DFT results

crystal & system & method & remark & result \\
\hline
gas-phase ligand exchange Hf(N(CH3)2)4 + AlH3 → HfH(N(CH3)2)3 + AlH2(N(CH3)2) & - & collision-limit rate theory on PW6B95-D3(BJ)//ωB97X-D3(BJ) & not checked against measurements; no saddle was found, and the real rate may be far lower; the pair may be trapped as a complex & log10 k$_{∞}$ at 100 °C (upper limit, k$_{∞}$ in cm³ molecule⁻¹ s⁻¹) -9.4; log10 k$_{∞}$ at 200 °C (upper limit, k$_{∞}$ in cm³ molecule⁻¹ s⁻¹) -9.4; log10 k$_{∞}$ at 300 °C (upper limit, k$_{∞}$ in cm³ molecule⁻¹ s⁻¹) -9.3; log10 k$_{∞}$ at 400 °C (upper limit, k$_{∞}$ in cm³ molecule⁻¹ s⁻¹) -9.3 \\
gas-phase reaction ZnCl$_{2}$ + N$_{2}$H$_{4}$ → Zn(NH$_{2}$NH)Cl + HCl & - & collision-limit rate theory on r2SCAN-D4//ωB97X-D3(BJ) & the same calculation in ωB97M-V missed its lab check on rates; no saddle was found, and the real rate may be far lower & log10 k$_{∞}$ at 100 °C (upper limit, k$_{∞}$ in cm³ molecule⁻¹ s⁻¹) -23.8; log10 k$_{∞}$ at 200 °C (upper limit, k$_{∞}$ in cm³ molecule⁻¹ s⁻¹) -20.5; log10 k$_{∞}$ at 300 °C (upper limit, k$_{∞}$ in cm³ molecule⁻¹ s⁻¹) -18.3; log10 k$_{∞}$ at 400 °C (upper limit, k$_{∞}$ in cm³ molecule⁻¹ s⁻¹) -16.8 \\
the gas-phase ligand exchange Al(CH3)3 + BH3 → AlH(CH3)2 + BH2CH3 & - & collision theory for hard spheres 5 Å across & not checked against measurements; no saddle was found, and the real rate may be far lower; the pair may be trapped as a complex & log10 k$_{∞}$ at 100 °C (upper limit, k$_{∞}$ in cm³ molecule⁻¹ s⁻¹) -9.2; log10 k$_{∞}$ at 200 °C (upper limit, k$_{∞}$ in cm³ molecule⁻¹ s⁻¹) -9.1; log10 k$_{∞}$ at 300 °C (upper limit, k$_{∞}$ in cm³ molecule⁻¹ s⁻¹) -9.1; log10 k$_{∞}$ at 400 °C (upper limit, k$_{∞}$ in cm³ molecule⁻¹ s⁻¹) -9.1 \\
the gas-phase ligand exchange ScBr3 + AlI3 → ScBr2I + AlBrI2 & - & collision-limit rate theory on PW6B95-D3(BJ)//ωB97X-D3(BJ) & not checked against measurements; no saddle was found, and the real rate may be far lower; the pair may be trapped as a complex & log10 k$_{∞}$ at 100 °C (upper limit, k$_{∞}$ in cm³ molecule⁻¹ s⁻¹) -9.9; log10 k$_{∞}$ at 200 °C (upper limit, k$_{∞}$ in cm³ molecule⁻¹ s⁻¹) -9.8; log10 k$_{∞}$ at 300 °C (upper limit, k$_{∞}$ in cm³ molecule⁻¹ s⁻¹) -9.8; log10 k$_{∞}$ at 400 °C (upper limit, k$_{∞}$ in cm³ molecule⁻¹ s⁻¹) -9.7 \\
gas-phase oxidative addition Ru(CH3)Cp(CO) + SiH4 → RuH(SiH3)(CH3)Cp(CO) & - & collision theory for hard spheres 5 Å across & not checked against measurements; no saddle was found, and the real rate may be far lower; may be far slower at low pressure & log10 k$_{∞}$ at 100 °C (upper limit, k$_{∞}$ in cm³ molecule⁻¹ s⁻¹) -9.4; log10 k$_{∞}$ at 200 °C (upper limit, k$_{∞}$ in cm³ molecule⁻¹ s⁻¹) -9.3; log10 k$_{∞}$ at 300 °C (upper limit, k$_{∞}$ in cm³ molecule⁻¹ s⁻¹) -9.3; log10 k$_{∞}$ at 400 °C (upper limit, k$_{∞}$ in cm³ molecule⁻¹ s⁻¹) -9.3 \\
exchange reaction Zn(C$_{2}$H$_{5}$)$_{2}$(g) + BH$_{3}$(g) → ZnH(C$_{2}$H$_{5}$)(g) + BH$_{2}$CH$_{2}$CH$_{3}$(g) & - & collision theory for hard spheres 5 Å across & not checked against measurements; no saddle was found, and the real rate may be far lower & log10 k$_{∞}$ at 100 °C (upper limit, k$_{∞}$ in cm³ molecule⁻¹ s⁻¹) -9.2; log10 k$_{∞}$ at 200 °C (upper limit, k$_{∞}$ in cm³ molecule⁻¹ s⁻¹) -9.2; log10 k$_{∞}$ at 300 °C (upper limit, k$_{∞}$ in cm³ molecule⁻¹ s⁻¹) -9.1; log10 k$_{∞}$ at 400 °C (upper limit, k$_{∞}$ in cm³ molecule⁻¹ s⁻¹) -9.1 \\
the gas-phase protolysis IrCl3 + CH3OH → Ir(CH3O)Cl2 + HCl & - & collision-limit rate theory on PW6B95-D3(BJ)//ωB97X-D3(BJ) & the same calculation in ωB97M-V missed its lab check on rates; no saddle was found, and the real rate may be far lower; a ground state's spin is unsure; needs a change of spin, so may be far slower; the pair may be trapped as a complex; a second search found a slower path, over a saddle; strong spin-orbit coupling is left out & upper bound on log10(k$_{∞}$/cm³ molecule⁻¹ s⁻¹) on the singlet surface at 100 °C -14.0; upper bound on log10(k$_{∞}$/cm³ molecule⁻¹ s⁻¹) on the singlet surface at 200 °C -13.4; upper bound on log10(k$_{∞}$/cm³ molecule⁻¹ s⁻¹) on the singlet surface at 300 °C -12.9; upper bound on log10(k$_{∞}$/cm³ molecule⁻¹ s⁻¹) on the singlet surface at 400 °C -12.6 \\
the gas-phase ligand exchange TaF5 + AlCl3 → TaClF4 + AlCl2F & - & collision-limit rate theory on PBE0-D3(BJ)//ωB97X-D3(BJ) & not checked against measurements; no saddle was found, and the real rate may be far lower; the pair may be trapped as a complex & log10 k$_{∞}$ at 100 °C (upper limit, k$_{∞}$ in cm³ molecule⁻¹ s⁻¹) -10.0; log10 k$_{∞}$ at 200 °C (upper limit, k$_{∞}$ in cm³ molecule⁻¹ s⁻¹) -9.9; log10 k$_{∞}$ at 300 °C (upper limit, k$_{∞}$ in cm³ molecule⁻¹ s⁻¹) -9.8; log10 k$_{∞}$ at 400 °C (upper limit, k$_{∞}$ in cm³ molecule⁻¹ s⁻¹) -9.7 \\
the gas-phase abstraction SiH4 + Cl → SiH3 + HCl & - & collision theory for hard spheres 5 Å across & not checked against measurements; no saddle was found, and the real rate may be far lower & log10 k$_{∞}$ at 100 °C (upper limit, k$_{∞}$ in cm³ molecule⁻¹ s⁻¹) -9.3; log10 k$_{∞}$ at 200 °C (upper limit, k$_{∞}$ in cm³ molecule⁻¹ s⁻¹) -9.2; log10 k$_{∞}$ at 300 °C (upper limit, k$_{∞}$ in cm³ molecule⁻¹ s⁻¹) -9.2; log10 k$_{∞}$ at 400 °C (upper limit, k$_{∞}$ in cm³ molecule⁻¹ s⁻¹) -9.1 \\
exchange reaction TaF$_{5}$(g) + Zn(C$_{2}$H$_{5}$)$_{2}$(g) → Ta(C$_{2}$H$_{5}$)F$_{4}$(g) + Zn(C$_{2}$H$_{5}$)F(g) & - & collision-limit rate theory on PBE0-D3(BJ)//ωB97X-D3(BJ) & not checked against measurements; no saddle was found, and the real rate may be far lower & log10 k$_{∞}$ at 100 °C (upper limit, k$_{∞}$ in cm³ molecule⁻¹ s⁻¹) -15.0; log10 k$_{∞}$ at 200 °C (upper limit, k$_{∞}$ in cm³ molecule⁻¹ s⁻¹) -13.7; log10 k$_{∞}$ at 300 °C (upper limit, k$_{∞}$ in cm³ molecule⁻¹ s⁻¹) -12.8; log10 k$_{∞}$ at 400 °C (upper limit, k$_{∞}$ in cm³ molecule⁻¹ s⁻¹) -12.2 \\
the gas-phase ligand exchange HfF4 + AlCl3 → HfClF3 + AlCl2F & - & collision-limit rate theory on CCSD(T)//ωB97X-D3(BJ) & not checked against measurements; no saddle was found, and the real rate may be far lower; the pair may be trapped as a complex & log10 k$_{∞}$ at 100 °C (upper limit, k$_{∞}$ in cm³ molecule⁻¹ s⁻¹) -9.6; log10 k$_{∞}$ at 200 °C (upper limit, k$_{∞}$ in cm³ molecule⁻¹ s⁻¹) -9.6; log10 k$_{∞}$ at 300 °C (upper limit, k$_{∞}$ in cm³ molecule⁻¹ s⁻¹) -9.5; log10 k$_{∞}$ at 400 °C (upper limit, k$_{∞}$ in cm³ molecule⁻¹ s⁻¹) -9.5 \\
the gas-phase ligand exchange TaBr5 + AlCl3 → TaBr4Cl + AlBrCl2 & - & collision-limit rate theory on CCSD(T)//ωB97X-D3(BJ) & not checked against measurements; no saddle was found, and the real rate may be far lower & log10 k$_{∞}$ at 100 °C (upper limit, k$_{∞}$ in cm³ molecule⁻¹ s⁻¹) -9.7; log10 k$_{∞}$ at 200 °C (upper limit, k$_{∞}$ in cm³ molecule⁻¹ s⁻¹) -9.7; log10 k$_{∞}$ at 300 °C (upper limit, k$_{∞}$ in cm³ molecule⁻¹ s⁻¹) -9.6; log10 k$_{∞}$ at 400 °C (upper limit, k$_{∞}$ in cm³ molecule⁻¹ s⁻¹) -9.6 \\
protolysis reaction ScCl$_{3}$(g) + (CH$_{3}$)$_{3}$CNH$_{2}$(g) → Sc((CH$_{3}$)$_{3}$CNH)Cl$_{2}$(g) + HCl(g) & - & collision-limit rate theory on CCSD(T)//ωB97X-D3(BJ) & the same calculation in ωB97M-V missed its lab check on rates; no saddle was found, and the real rate may be far lower; the pair may be trapped as a complex & log10 k$_{∞}$ at 100 °C (upper limit, k$_{∞}$ in cm³ molecule⁻¹ s⁻¹) -21.3; log10 k$_{∞}$ at 200 °C (upper limit, k$_{∞}$ in cm³ molecule⁻¹ s⁻¹) -19.0; log10 k$_{∞}$ at 300 °C (upper limit, k$_{∞}$ in cm³ molecule⁻¹ s⁻¹) -17.5; log10 k$_{∞}$ at 400 °C (upper limit, k$_{∞}$ in cm³ molecule⁻¹ s⁻¹) -16.5 \\
exchange reaction ScCl$_{3}$(g) + Al(C$_{2}$H$_{5}$)$_{3}$(g) → Sc(C$_{2}$H$_{5}$)Cl$_{2}$(g) + Al(C$_{2}$H$_{5}$)$_{2}$Cl(g) & - & collision-limit rate theory on r2SCAN-D4//ωB97X-D3(BJ) & not checked against measurements; no saddle was found, and the real rate may be far lower; the pair may be trapped as a complex & log10 k$_{∞}$ at 100 °C (upper limit, k$_{∞}$ in cm³ molecule⁻¹ s⁻¹) -11.4; log10 k$_{∞}$ at 200 °C (upper limit, k$_{∞}$ in cm³ molecule⁻¹ s⁻¹) -10.8; log10 k$_{∞}$ at 300 °C (upper limit, k$_{∞}$ in cm³ molecule⁻¹ s⁻¹) -10.4; log10 k$_{∞}$ at 400 °C (upper limit, k$_{∞}$ in cm³ molecule⁻¹ s⁻¹) -10.1 \\
gas-phase insertion reaction of SiCl$_{2}$ with Al(CH$_{3}$)$_{2}$Cl giving Al(SiCl$_{2}$CH$_{3}$)(CH$_{3}$)Cl & - & collision theory for hard spheres 5 Å across & not checked against measurements; no saddle was found, and the real rate may be far lower; may be far slower at low pressure & log10 k$_{∞}$ at 100 °C (upper limit, k$_{∞}$ in cm³ molecule⁻¹ s⁻¹) -9.5; log10 k$_{∞}$ at 200 °C (upper limit, k$_{∞}$ in cm³ molecule⁻¹ s⁻¹) -9.4; log10 k$_{∞}$ at 300 °C (upper limit, k$_{∞}$ in cm³ molecule⁻¹ s⁻¹) -9.4; log10 k$_{∞}$ at 400 °C (upper limit, k$_{∞}$ in cm³ molecule⁻¹ s⁻¹) -9.4 \\
gas-phase abstraction Al(CH3CH(CH3)O)(CH3)2 + OH → Al(CH3C(CH3)O)(CH3)2 + H2O & - & collision theory for hard spheres 5 Å across & not checked against measurements; no saddle was found, and the real rate may be far lower & log10 k$_{∞}$ at 100 °C (upper limit, k$_{∞}$ in cm³ molecule⁻¹ s⁻¹) -9.2; log10 k$_{∞}$ at 200 °C (upper limit, k$_{∞}$ in cm³ molecule⁻¹ s⁻¹) -9.2; log10 k$_{∞}$ at 300 °C (upper limit, k$_{∞}$ in cm³ molecule⁻¹ s⁻¹) -9.1; log10 k$_{∞}$ at 400 °C (upper limit, k$_{∞}$ in cm³ molecule⁻¹ s⁻¹) -9.1 \\
the gas-phase ligand exchange MoO2Br2 + AlCl3 → MoO2BrCl + AlBrCl2 & - & collision-limit rate theory on ωB97M-V//ωB97X-D3(BJ) & not checked against measurements; no saddle was found, and the real rate may be far lower & log10 k$_{∞}$ at 100 °C (upper limit, k$_{∞}$ in cm³ molecule⁻¹ s⁻¹) -9.9; log10 k$_{∞}$ at 200 °C (upper limit, k$_{∞}$ in cm³ molecule⁻¹ s⁻¹) -9.8; log10 k$_{∞}$ at 300 °C (upper limit, k$_{∞}$ in cm³ molecule⁻¹ s⁻¹) -9.7; log10 k$_{∞}$ at 400 °C (upper limit, k$_{∞}$ in cm³ molecule⁻¹ s⁻¹) -9.7 \\
exchange reaction Al(CH$_{3}$)$_{2}$Cl(g) + Zn(C$_{2}$H$_{5}$)$_{2}$(g) → Al(C$_{2}$H$_{5}$)(CH$_{3}$)Cl(g) + Zn(C$_{2}$H$_{5}$)(CH$_{3}$)(g) & - & collision-limit rate theory on PW6B95-D3(BJ)//ωB97X-D3(BJ) & not checked against measurements; no saddle was found, and the real rate may be far lower & log10 k$_{∞}$ at 100 °C (upper limit, k$_{∞}$ in cm³ molecule⁻¹ s⁻¹) -9.6; log10 k$_{∞}$ at 200 °C (upper limit, k$_{∞}$ in cm³ molecule⁻¹ s⁻¹) -9.6; log10 k$_{∞}$ at 300 °C (upper limit, k$_{∞}$ in cm³ molecule⁻¹ s⁻¹) -9.5; log10 k$_{∞}$ at 400 °C (upper limit, k$_{∞}$ in cm³ molecule⁻¹ s⁻¹) -9.5 \\
the gas-phase ligand exchange ScCl3 + SiH(CH3)3 → ScHCl2 + SiCl(CH3)3 & - & collision-limit rate theory on PBE0-D3(BJ)//ωB97X-D3(BJ) & not checked against measurements; no saddle was found, and the real rate may be far lower & log10 k$_{∞}$ at 100 °C (upper limit, k$_{∞}$ in cm³ molecule⁻¹ s⁻¹) -23.9; log10 k$_{∞}$ at 200 °C (upper limit, k$_{∞}$ in cm³ molecule⁻¹ s⁻¹) -20.6; log10 k$_{∞}$ at 300 °C (upper limit, k$_{∞}$ in cm³ molecule⁻¹ s⁻¹) -18.5; log10 k$_{∞}$ at 400 °C (upper limit, k$_{∞}$ in cm³ molecule⁻¹ s⁻¹) -16.9 \\
exchange reaction HfI$_{4}$(g) + AlH(CH$_{3}$)$_{2}$(g) → HfHI$_{3}$(g) + Al(CH$_{3}$)$_{2}$I(g) & - & collision-limit rate theory on r2SCAN-D4//ωB97X-D3(BJ) & not checked against measurements; no saddle was found, and the real rate may be far lower & log10 k$_{∞}$ at 100 °C (upper limit, k$_{∞}$ in cm³ molecule⁻¹ s⁻¹) -12.7; log10 k$_{∞}$ at 200 °C (upper limit, k$_{∞}$ in cm³ molecule⁻¹ s⁻¹) -11.7; log10 k$_{∞}$ at 300 °C (upper limit, k$_{∞}$ in cm³ molecule⁻¹ s⁻¹) -11.0; log10 k$_{∞}$ at 400 °C (upper limit, k$_{∞}$ in cm³ molecule⁻¹ s⁻¹) -10.5 \\
the gas-phase ligand exchange Al(CH3)2Cl + AlH3 → AlH(CH3)Cl + AlH2(CH3) & - & collision-limit rate theory on r2SCAN-D4//ωB97X-D3(BJ) & not checked against measurements; no saddle was found, and the real rate may be far lower; the pair may be trapped as a complex & log10 k$_{∞}$ at 100 °C (upper limit, k$_{∞}$ in cm³ molecule⁻¹ s⁻¹) -9.4; log10 k$_{∞}$ at 200 °C (upper limit, k$_{∞}$ in cm³ molecule⁻¹ s⁻¹) -9.4; log10 k$_{∞}$ at 300 °C (upper limit, k$_{∞}$ in cm³ molecule⁻¹ s⁻¹) -9.3; log10 k$_{∞}$ at 400 °C (upper limit, k$_{∞}$ in cm³ molecule⁻¹ s⁻¹) -9.3 \\
gas-phase oxidative addition of SiH$_{4}$ to Co(CO)$_{3}$ to form CoH(SiH$_{3}$)(CO)$_{3}$ & - & collision-limit rate theory on PW6B95-D3(BJ)//ωB97X-D3(BJ) & the same calculation in ωB97M-V missed its lab check on rates; no saddle was found, and the real rate may be far lower; one step's saddle wasn't found in DFT; may be far slower at low pressure; the bond is only partly broken in the product & log10 k$_{∞}$ at 100 °C (upper limit, k$_{∞}$ in cm³ molecule⁻¹ s⁻¹) -9.4; log10 k$_{∞}$ at 200 °C (upper limit, k$_{∞}$ in cm³ molecule⁻¹ s⁻¹) -9.3; log10 k$_{∞}$ at 300 °C (upper limit, k$_{∞}$ in cm³ molecule⁻¹ s⁻¹) -9.4; log10 k$_{∞}$ at 400 °C (upper limit, k$_{∞}$ in cm³ molecule⁻¹ s⁻¹) -9.5 \\
gas-phase reaction MoOCl4 + Si(OSiH3)3 → MoOCl3 + SiCl(OSiH3)3 & second reactant: a molecular model of an E′ centre, which is a threefold Si with an unpaired electron; surface modeled: silica & collision theory for hard spheres 5 Å across & not checked against measurements; no saddle was found, and the real rate may be far lower & log10 k$_{∞}$ at 100 °C (upper limit, k$_{∞}$ in cm³ molecule⁻¹ s⁻¹) -9.7; log10 k$_{∞}$ at 200 °C (upper limit, k$_{∞}$ in cm³ molecule⁻¹ s⁻¹) -9.6; log10 k$_{∞}$ at 300 °C (upper limit, k$_{∞}$ in cm³ molecule⁻¹ s⁻¹) -9.6; log10 k$_{∞}$ at 400 °C (upper limit, k$_{∞}$ in cm³ molecule⁻¹ s⁻¹) -9.5 \\
gas-phase reaction NiCl$_{2}$ + N$_{2}$H$_{4}$ → Ni(NH$_{2}$NH)Cl + HCl & - & collision-limit rate theory on CCSD(T)//ωB97X-D3(BJ) & the same calculation in ωB97M-V missed its lab check on rates; no saddle was found, and the real rate may be far lower; a large T1 diagnostic; a ground state's spin is unsure; the pair may be trapped as a complex & log10 k$_{∞}$ at 100 °C (upper limit, k$_{∞}$ in cm³ molecule⁻¹ s⁻¹) -14.8; log10 k$_{∞}$ at 200 °C (upper limit, k$_{∞}$ in cm³ molecule⁻¹ s⁻¹) -13.5; log10 k$_{∞}$ at 300 °C (upper limit, k$_{∞}$ in cm³ molecule⁻¹ s⁻¹) -12.6; log10 k$_{∞}$ at 400 °C (upper limit, k$_{∞}$ in cm³ molecule⁻¹ s⁻¹) -11.9 \\